formula & space group & system & theory & work function φ [eV] \\
\hline
Hg3Bi4Sb2 (011) surface & No. 2 & - & r2SCAN+rVV10 & 4.22 \\
Mn3CoSi (100) surface & No. 198 & - & r²SCAN & 4.13 \\
Y3Si2 & P4/mbm & (310) surface & r²SCAN & 3.35 \\
Pt7SnSi2 & I4/mmm & (105) surface & r²SCAN & 5.03 \\
Mg2TiIr3 & P-3m1 & (10-10) surface & r²SCAN & 4.03 \\
Y7In3O2 (001) surface & No. 139 & - & r2SCAN+rVV10 & 3.08 \\
MnGa2 (121) surface & No. 2 & - & r²SCAN & 4.15 \\
TaBe3 (11-26) surface & No. 166 & - & LDA & 4.62 \\